DFT results

According to DFT (r2SCAN), substitutional Ta on the Al site (Ta_{Al}) in InAl3P4 (P-43m, No. 215) (atomically ordered alloy) has a Bader charge of the Ta atom in charge state +2 of 1.76 e, a Bader charge of the Ta atom in charge state +1 of 1.61 e and a Bader charge of the Ta atom in charge state 0 of 1.42 e.
According to HSE06 on r²SCAN geometries, the recoil ejection of HfCl2 from the surface of reconstructed m-HfO2(001) (initially bare) with 5.7 per nm² of O→2 Cl substitutions (outward normal recoil of the whole HfCl2 group, 1 Hf-O and 2 Hf-Cl bonds to the surface, Hf 1.98 Å below the highest atom, 1.06 nm² cell at 0 K) (remark: not checked against measurements; may be of another electronic state than r2SCAN's) has a ΔE for removal of neutral HfCl2 to infinity (all atoms frozen) of 11.58 eV.
According to r²SCAN+rVV10, the reaction O-SiH(NMe2)2* + H2O → O-SiH(NMe2)(OH)* + HNMe2 (co-reactant's ligand exchange; following O-H* + SiH(NMe2)3 → O-SiH(NMe2)2* + HNMe2; the grafted Si is bonded to one O of the surface) on hydroxylated α-Al2O3(0001) surface bearing 15.3 bridging OH per nm² (slab area 1.37 nm² per cell) has a length of the newly formed Si–O bond in the product of 1.65 angstrom.
According to optB88-vdW//rev-vdW-DF2, the reaction CH3CH(CH3)NC(CH2)NC(CH2)CH3* → CH3C(CH2)NC(CH2)NC(CH3)CH3* + H* on Al/Cu-terminated η2-CuAl(001) (axes b < c < a) (remark: the same calculation in rev-vdW-DF2 missed its lab check) has an activation energy from the adsorbed reactant of 1.30 eV.
According to HSE06 on r²SCAN geometries, an O atom (bonded to 3 In; 3.56 Å from the defect) at interstitial H (charge -1; as a hydroxyl; nearest metals Zn at 2.5 Å, Zn at 2.6 Å, Zn at 2.6 Å, Zn at 2.6 Å and In at 2.7 Å) in amorphous indium gallium zinc oxide with an atomic ratio of In:Ga:Zn = 1:1:2 (remark: such values missed their lab check; a learned potential made the glass; it may ionize in a larger cell; metals trap two of the electrons, and in HSE06 such forms are almost never as stable as charge +1; includes a lasting rearrangement of the glass) has a ¹⁷O quadrupolar coupling constant C_Q of 4.92 MHz.
According to TASK on r²SCAN geometries, GaP (F-43m) with Be on 3.12% of the Ga sites (7.7×10²⁰ cm⁻³) (periodic array of neutral dopants, at the undoped r2SCAN lattice, no spin-orbit coupling) (remark: not checked against measurements) has an energy shift of the top of the valence band on doping, with the cores of the host atoms lined up of 0.066 eV, a spectral weight retained by the valence band edge of 99 %, a fraction of the valence band edge state on beryllium of 0.5 %, a ΔE_C on doping (host-core aligned) of 0.060 eV, a Bloch spectral weight of the CB edge of 98 % and an atom-projected weight of Be at the conduction band edge E_C of 0.4 %.
At the r²SCAN on r²SCAN+rVV10 geometries level, intact adsorbed Mo(CO)6 on bare Cu(100) (coverage 0.99 per nm²) (remark: at best metastable, as a reacted form is lower) shows a work function of the adsorbate-covered surface of 4.71 eV.
At the hybrid DFT (HSE06) level, substitutional Pd on the Hf site (Pd_{Hf}) in HfZrO4 (P2_1, No. 4) (atomically ordered alloy) shows an emission linewidth at room temperature for electron capture by the -1 charge state of 0.69 eV.
At the DFT (r2SCAN) level, substitutional Mn on the Ta site (Mn_{Ta}) in ferroelectric LiTaO3 (R3c, No. 161) (remark: this charge state isn't settled) shows a Bader charge of the Mn atom in charge state +1 of 2.12 e and a Bader charge of the Mn atom in charge state 0 of 2.09 e.
According to rev-vdW-DF2, an ordered monolayer of the silanetriol C10H7F17O3Si (O-H* + R-Si(OH)3 → O-Si(OH)2R* + H2O, R = 1H,1H,2H,2H-perfluorodecyl) on hydroxylated monoclinic ZrO2(-111) with 4.5 bridging OH per nm² (grafting density 2.25 molecules/nm², 1 per simulation cell) (remark: this kind of calculation missed its lab check; such changes were mostly too negative; the silanes aren't cross-linked; protons moved, so the layer isn't quite the equation's product; includes a rearrangement of the surface) has a vacuum level shift ΔE_vac on coating, excluding band bending of 0.33 eV.
According to r²SCAN-D4/SMD//B3LYP-D4, HF/H3O⁺ attack on the Si-N bond of Si(NH2)2-NH in the cyclic Si3N4 model cluster Si(NH2)2NH(SiH2NH)3 in aqueous solution (1 M pre-complexed etchant, +3 explicit H2O, associative route) (remark: this method missed its lab check; the change with temperature is unreliable; another path, with a much lower barrier, may be taken instead; ωB97M-V's Si-N barriers are far below those from measured etch rates) has a lg(k/s⁻¹) per bond from Eyring theory at 80 °C and c(preassociated etchant) = 1 mol/L of 6.8.
According to DFT (r2SCAN), C substituting for Si at the coincidence interface of C54 TiSi2(001) with Ta-terminated WC-type TaN(0001) (substituting for Si 0.3 Å from the interface plane, one solute atom per 1.38 nm², matched at 7:19 surface cells, rotated by 4.2°, TaN strained by -1.2% and -1.8%, with a the shortest axis and c the longest) (remark: not checked against measurements; an idealized interface, with no sites tried inside the TaN; the host has moments that may be an artifact) has a segregation energy from its most stable form, off the lattice sites beside an empty Si site, in bulk TiSi2 (negative if bound) of -1.57 eV.